amorphous form of InGaZnO4, O atom (bonded to 1 In, 1 Ga and 1 Zn; 3.34 Å from the defect) at an O vacancy holding one H (charge -1; as H on metal; the missing O was bonded to 1 In, 1 Ga and 1 Zn; nearest metals Ga at 1.7 Å, Zn at 1.7 Å, In at 2.4 Å, Ga at 2.6 Å and In at 2.9 Å) by DFT (r2SCAN) (remark: not checked against measurements; a learned potential made the glass; it may ionize in a larger cell; metals trap two of the electrons, and in HSE06 such forms are almost never as stable as charge +1; without the cell's charged background, about 0.2 eV higher per unit of positive charge; with the core hole its sign may differ) → initial-state ΔBE(O 1s) vs. the O mean in the defect-free film -0.65 eV, ΔE_B(O 1s, initial state) with respect to the same site in the defect-free cell -0.38 eV
a-In–Ga–Zn–O with cation ratio In:Ga:Zn = 3:2:1, O atom (bonded to 4 In; 2.96 Å from the defect) at interstitial H (charge -1; as H on metal; nearest metals Ga at 1.6 Å, In at 2.3 Å, Zn at 2.7 Å, In at 2.8 Å and In at 3.3 Å) by DFT (r2SCAN) (remark: not checked against measurements; a learned potential made the glass; usually not the lowest form at this charge; without the cell's charged background, about 0.2 eV higher per unit of positive charge; with the core hole its sign may differ) → initial-state ΔBE(O 1s) vs. the O mean in the defect-free film -0.20 eV, ΔE_B(O 1s, initial state) with respect to the same site in the defect-free cell -0.10 eV
a-InGaO (In:Ga = 3:1), O atom (bonded to 2 In and 1 Ga; 3.95 Å from the defect) at interstitial H (charge -1; as a hydroxyl; nearest metals Ga at 2.3 Å, In at 2.4 Å, Ga at 2.6 Å, In at 2.6 Å and In at 3.4 Å) by DFT (r2SCAN) (remark: not checked against measurements; a learned potential made the glass; it may ionize in a larger cell; metals trap two of the electrons, and in HSE06 such forms are almost never as stable as charge +1; without the cell's charged background, about 0.2 eV higher per unit of positive charge; with the core hole its sign may differ) → initial-state ΔBE(O 1s) vs. the O mean in the defect-free film 0.07 eV, ΔE_B(O 1s, initial state) with respect to the same site in the defect-free cell -0.13 eV
a-In–Ga–Zn–O with cation ratio In:Ga:Zn = 10:1:1, O atom (bonded to 2 In and 1 Ga; 2.94 Å from the defect) at interstitial H (charge -1; as a hydroxyl; nearest metals Ga at 2.7 Å, Zn at 2.7 Å, In at 2.8 Å, In at 3.0 Å and In at 3.2 Å) by DFT (r2SCAN) (remark: not checked against measurements; a learned potential made the glass; it may ionize in a larger cell; metals trap two of the electrons, and in HSE06 such forms are almost never as stable as charge +1; includes a lasting rearrangement of the glass; without the cell's charged background, about 0.2 eV higher per unit of positive charge; with the core hole its sign may differ) → initial-state ΔBE(O 1s) vs. the O mean in the defect-free film -0.20 eV, ΔE_B(O 1s, initial state) with respect to the same site in the defect-free cell -0.28 eV
a-In–Ga–Zn–O with cation ratio In:Ga:Zn = 3:1:1, O atom (bonded to 2 In, 1 Ga and 1 Zn; 3.81 Å from the defect) at interstitial H (charge -1; as a hydroxyl; nearest metals Ga at 2.4 Å, In at 2.5 Å, In at 2.6 Å, Ga at 2.9 Å and In at 3.1 Å) by DFT (r2SCAN) (remark: not checked against measurements; a learned potential made the glass; it may ionize in a larger cell; metals trap two of the electrons, and in HSE06 such forms are almost never as stable as charge +1; includes a lasting rearrangement of the glass; without the cell's charged background, about 0.2 eV higher per unit of positive charge; with the core hole its sign may differ) → initial-state ΔBE(O 1s) vs. the O mean in the defect-free film 0.11 eV, ΔE_B(O 1s, initial state) with respect to the same site in the defect-free cell 0.27 eV
a-InZnO (In:Zn = 1:1), O atom (bonded to 3 In and 1 Zn; 3.00 Å from the defect) at an O vacancy with one H 3.4 Å away (charge -1; as H on metal; the missing O was bonded to 3 In and 1 Zn; the metals nearest to the vacant site are Zn at 1.6 Å, In at 1.9 Å, In at 1.9 Å, In at 2.8 Å and In at 3.4 Å) by DFT (r2SCAN) (remark: not checked against measurements; a learned potential made the glass; it may ionize in a larger cell; metals trap two of the electrons, and in HSE06 such forms are almost never as stable as charge +1; without the cell's charged background, about 0.2 eV higher per unit of positive charge; with the core hole its sign may differ) → initial-state ΔBE(O 1s) vs. the O mean in the defect-free film 0.39 eV, ΔE_B(O 1s, initial state) with respect to the same site in the defect-free cell 0.14 eV
a-In–Ga–Zn–O with cation ratio In:Ga:Zn = 1:4:1, O atom (bonded to 2 Ga and 1 Zn; 3.00 Å from the defect) (the lower in shift of 2 such) at an O vacancy holding one H (charge +1; as H on metal; the missing O was bonded to 1 In, 2 Ga and 1 Zn; nearest metals Ga at 1.8 Å, In at 2.3 Å, Ga at 2.8 Å, Zn at 2.9 Å and Zn at 3.2 Å) by DFT (r2SCAN) (remark: not checked against measurements; a learned potential made the glass; without the cell's charged background, about 0.2 eV higher per unit of positive charge; with the core hole its sign may differ) → initial-state ΔBE(O 1s) vs. the O mean in the defect-free film -0.18 eV, ΔE_B(O 1s, initial state) with respect to the same site in the defect-free cell 0.22 eV
amorphous In-Ga-Zn oxide (In:Ga:Zn = 1:2:1), O atom (bonded to 2 In and 1 Ga; 3.32 Å from the defect) at an O vacancy with one H 2.3 Å away (charge -1; as H on metal; the missing O was bonded to 1 In, 2 Ga and 1 Zn; the metals nearest to the vacant site are Ga at 1.6 Å, In at 1.7 Å, Ga at 2.5 Å, Zn at 2.6 Å and In at 3.7 Å) by DFT (r2SCAN) (remark: not checked against measurements; a learned potential made the glass; metals trap two of the electrons, and in HSE06 such forms are almost never as stable as charge +1; without the cell's charged background, about 0.2 eV higher per unit of positive charge; with the core hole its sign may differ) → initial-state ΔBE(O 1s) vs. the O mean in the defect-free film -0.35 eV, ΔE_B(O 1s, initial state) with respect to the same site in the defect-free cell 0.02 eV
amorphous In-Zn oxide (In:Zn = 5:1), O atom (bonded to 2 In and 2 Zn; 2.71 Å from the defect) at interstitial H (charge +1; as a hydroxyl; nearest metals In at 2.4 Å, In at 2.6 Å, Zn at 2.8 Å, In at 2.8 Å and In at 2.8 Å) by DFT (r2SCAN) (remark: not checked against measurements; a learned potential made the glass; without the cell's charged background, about 0.2 eV higher per unit of positive charge; with the core hole its sign may differ) → initial-state ΔBE(O 1s) vs. the O mean in the defect-free film -0.36 eV, ΔE_B(O 1s, initial state) with respect to the same site in the defect-free cell 0.03 eV
amorphous In-Zn oxide (In:Zn = 1:2), O atom (bonded to 1 In and 3 Zn; 2.89 Å from the defect) at an O vacancy holding one H (charge +1; as H on metal; the missing O was bonded to 4 Zn; nearest metals Zn at 1.9 Å, Zn at 1.9 Å, Zn at 2.0 Å, Zn at 2.5 Å and Zn at 3.5 Å) by DFT (r2SCAN) (remark: not checked against measurements; a learned potential made the glass; without the cell's charged background, about 0.2 eV higher per unit of positive charge; with the core hole its sign may differ) → initial-state ΔBE(O 1s) vs. the O mean in the defect-free film -0.32 eV, ΔE_B(O 1s, initial state) with respect to the same site in the defect-free cell -0.01 eV
a-GaZnO (Ga:Zn = 2:1), O atom (bonded to 2 Ga and 1 Zn; 2.91 Å from the defect) at an O vacancy (charge +2; the missing O was bonded to 3 Ga; nearest metals Ga at 1.7 Å, Ga at 1.9 Å, Ga at 2.5 Å, Ga at 3.3 Å and Zn at 3.3 Å) by DFT (r2SCAN) (remark: not checked against measurements; a learned potential made the glass; includes a lasting rearrangement of the glass; without the cell's charged background, about 0.2 eV higher per unit of positive charge; with the core hole its sign may differ) → initial-state ΔBE(O 1s) vs. the O mean in the defect-free film -0.06 eV, ΔE_B(O 1s, initial state) with respect to the same site in the defect-free cell 0.15 eV
a-InZnO (In:Zn = 1:5), O atom (bonded to 4 Zn; 3.01 Å from the defect) at interstitial H (charge -1; as a hydroxyl; nearest metals Zn at 2.3 Å, Zn at 2.5 Å, Zn at 2.5 Å, Zn at 2.5 Å and In at 2.8 Å) by DFT (r2SCAN) (remark: not checked against measurements; a learned potential made the glass; it may ionize in a larger cell; metals trap two of the electrons, and in HSE06 such forms are almost never as stable as charge +1; includes a lasting rearrangement of the glass; without the cell's charged background, about 0.2 eV higher per unit of positive charge; with the core hole its sign may differ) → initial-state ΔBE(O 1s) vs. the O mean in the defect-free film -0.22 eV, ΔE_B(O 1s, initial state) with respect to the same site in the defect-free cell -0.29 eV
a-InZnO (In:Zn = 2:1), O atom (bonded to 3 In and 1 Zn; 3.08 Å from the defect) at an O vacancy holding one H (charge -1; as H on metal; the missing O was bonded to 3 In; nearest metals In at 1.8 Å, In at 2.1 Å, In at 2.7 Å, In at 3.5 Å and In at 3.6 Å) by DFT (r2SCAN) (remark: not checked against measurements; a learned potential made the glass; it may ionize in a larger cell; metals trap two of the electrons, and in HSE06 such forms are almost never as stable as charge +1; without the cell's charged background, about 0.2 eV higher per unit of positive charge; with the core hole its sign may differ) → initial-state ΔBE(O 1s) vs. the O mean in the defect-free film 0.18 eV, ΔE_B(O 1s, initial state) with respect to the same site in the defect-free cell -0.22 eV
a-In–Ga–Zn–O with cation ratio In:Ga:Zn = 2:3:1, O atom (bonded to 1 In and 3 Ga; to 1 In and 2 Ga without the defect; 3.53 Å from the defect) at an O vacancy holding two H (charge +2; as one H on metal and a hydroxyl; the missing O was bonded to 1 In and 2 Ga; nearest metals Ga at 1.9 Å, In at 1.9 Å, Ga at 3.1 Å, Ga at 3.2 Å and Ga at 3.6 Å) by DFT (r2SCAN) (remark: not checked against measurements; a learned potential made the glass; includes a lasting rearrangement of the glass; without the cell's charged background, about 0.2 eV higher per unit of positive charge; with the core hole its sign may differ) → initial-state ΔBE(O 1s) vs. the O mean in the defect-free film 0.24 eV, ΔE_B(O 1s, initial state) with respect to the same site in the defect-free cell 0.28 eV
amorphous Ga-Zn oxide (Ga:Zn = 1:2), O atom (bonded to 4 Zn; 3.49 Å from the defect) at interstitial H (charge +1; as a hydroxyl; nearest metals Ga at 2.2 Å, Ga at 2.4 Å, Zn at 2.5 Å, Zn at 2.7 Å and Zn at 2.9 Å) by DFT (r2SCAN) (remark: not checked against measurements; a learned potential made the glass; without the cell's charged background, about 0.2 eV higher per unit of positive charge; with the core hole its sign may differ) → initial-state ΔBE(O 1s) vs. the O mean in the defect-free film 0.16 eV, ΔE_B(O 1s, initial state) with respect to the same site in the defect-free cell 0.08 eV
amorphous form of Ga2O3, O atom (bonded to 3 Ga; 2.86 Å from the defect) at interstitial H (charge -1; as H on metal; nearest metals Ga at 1.5 Å, Ga at 2.5 Å, Ga at 2.8 Å, Ga at 3.0 Å and Ga at 3.2 Å) by DFT (r2SCAN) (remark: not checked against measurements; a learned potential made the glass; usually not the lowest form at this charge; includes a lasting rearrangement of the glass; without the cell's charged background, about 0.2 eV higher per unit of positive charge; with the core hole its sign may differ) → initial-state ΔBE(O 1s) vs. the O mean in the defect-free film 0.54 eV, ΔE_B(O 1s, initial state) with respect to the same site in the defect-free cell -0.10 eV
a-InZnO (In:Zn = 1:3), O atom (bonded to 4 Zn; 3.25 Å from the defect) at interstitial H (charge -1; as a hydroxyl; nearest metals Zn at 2.4 Å, Zn at 2.7 Å, Zn at 2.7 Å, In at 2.8 Å and In at 2.9 Å) by DFT (r2SCAN) (remark: not checked against measurements; a learned potential made the glass; it may ionize in a larger cell; metals trap two of the electrons, and in HSE06 such forms are almost never as stable as charge +1; includes a lasting rearrangement of the glass; without the cell's charged background, about 0.2 eV higher per unit of positive charge; with the core hole its sign may differ) → initial-state ΔBE(O 1s) vs. the O mean in the defect-free film 0.31 eV, ΔE_B(O 1s, initial state) with respect to the same site in the defect-free cell 0.33 eV
a-GaZnO (Ga:Zn = 5:1), O atom (bonded to 3 Ga; 1.90 Å from the defect) at an O vacancy (charge +2; the missing O was bonded to 3 Ga; nearest metals Ga at 1.5 Å, Ga at 2.0 Å, Ga at 2.8 Å, Ga at 3.0 Å and Ga at 3.4 Å) by DFT (r2SCAN) (remark: not checked against measurements; a learned potential made the glass; without the cell's charged background, about 0.2 eV higher per unit of positive charge; with the core hole its sign may differ) → initial-state ΔBE(O 1s) vs. the O mean in the defect-free film -0.35 eV, ΔE_B(O 1s, initial state) with respect to the same site in the defect-free cell -0.23 eV
a-GaZnO (Ga:Zn = 1:1), O atom (bonded to 1 Ga and 2 Zn; 3.65 Å from the defect) at interstitial H (charge +1; as a hydroxyl; nearest metals Zn at 2.3 Å, Zn at 2.3 Å, Ga at 2.4 Å, Zn at 2.5 Å and Ga at 3.0 Å) by DFT (r2SCAN) (remark: not checked against measurements; a learned potential made the glass; without the cell's charged background, about 0.2 eV higher per unit of positive charge; with the core hole its sign may differ) → initial-state ΔBE(O 1s) vs. the O mean in the defect-free film -0.12 eV, ΔE_B(O 1s, initial state) with respect to the same site in the defect-free cell 0.15 eV
a-InGaO (In:Ga = 1:1), O atom (bonded to 3 Ga; 3.09 Å from the defect) at an O vacancy holding one H (charge +1; as H on metal; the missing O was bonded to 3 Ga; nearest metals Ga at 1.7 Å, Ga at 2.0 Å, Ga at 2.3 Å, Ga at 3.3 Å and In at 3.5 Å) by DFT (r2SCAN) (remark: not checked against measurements; a learned potential made the glass; without the cell's charged background, about 0.2 eV higher per unit of positive charge; with the core hole its sign may differ) → initial-state ΔBE(O 1s) vs. the O mean in the defect-free film -0.12 eV, ΔE_B(O 1s, initial state) with respect to the same site in the defect-free cell 0.13 eV
a-InGaO (In:Ga = 1:5), O atom (bonded to 3 Ga; 3.83 Å from the defect) at an O vacancy (charge +2; the missing O was bonded to 1 In and 2 Ga; nearest metals Ga at 1.9 Å, In at 2.2 Å, Ga at 2.3 Å, Ga at 3.2 Å and Ga at 3.3 Å) by DFT (r2SCAN) (remark: not checked against measurements; a learned potential made the glass; without the cell's charged background, about 0.2 eV higher per unit of positive charge; with the core hole its sign may differ) → initial-state ΔBE(O 1s) vs. the O mean in the defect-free film 0.84 eV, ΔE_B(O 1s, initial state) with respect to the same site in the defect-free cell 0.14 eV
amorphous In-Ga-Zn oxide (In:Ga:Zn = 4:1:1), O atom (bonded to 1 In, 1 Ga and 2 Zn; 3.27 Å from the defect) at an O vacancy (charge 0; the missing O was bonded to 3 In; nearest metals In at 1.7 Å, In at 2.1 Å, In at 2.5 Å, In at 3.1 Å and In at 3.1 Å) by DFT (r2SCAN) (remark: not checked against measurements; a learned potential made the glass; it may ionize in a larger cell; with the core hole its sign may differ) → initial-state ΔBE(O 1s) vs. the O mean in the defect-free film 0.70 eV, ΔE_B(O 1s, initial state) with respect to the same site in the defect-free cell 0.02 eV
a-In–Ga–Zn–O with cation ratio In:Ga:Zn = 2:1:1, O atom (bonded to 1 In, 1 Ga and 1 Zn; 3.36 Å from the defect) at interstitial H (charge -1; as H on metal; nearest metals In at 1.8 Å, In at 1.9 Å, Zn at 2.7 Å, Zn at 3.0 Å and In at 3.2 Å) by DFT (r2SCAN) (remark: not checked against measurements; a learned potential made the glass; usually not the lowest form at this charge; without the cell's charged background, about 0.2 eV higher per unit of positive charge; with the core hole its sign may differ) → initial-state ΔBE(O 1s) vs. the O mean in the defect-free film -0.39 eV, ΔE_B(O 1s, initial state) with respect to the same site in the defect-free cell -0.32 eV
a-In–Ga–Zn–O with cation ratio In:Ga:Zn = 2:1:3, O atom (bonded to 1 In and 3 Zn; 3.27 Å from the defect) at an O vacancy holding one H (charge -1; as H on metal; the missing O was bonded to 1 In and 3 Zn; nearest metals In at 1.6 Å, Zn at 2.0 Å, Zn at 2.0 Å, Zn at 2.2 Å and Zn at 3.1 Å) by DFT (r2SCAN) (remark: not checked against measurements; a learned potential made the glass; it may ionize in a larger cell; metals trap two of the electrons, and in HSE06 such forms are almost never as stable as charge +1; without the cell's charged background, about 0.2 eV higher per unit of positive charge; with the core hole its sign may differ) → initial-state ΔBE(O 1s) vs. the O mean in the defect-free film 0.08 eV, ΔE_B(O 1s, initial state) with respect to the same site in the defect-free cell 0.17 eV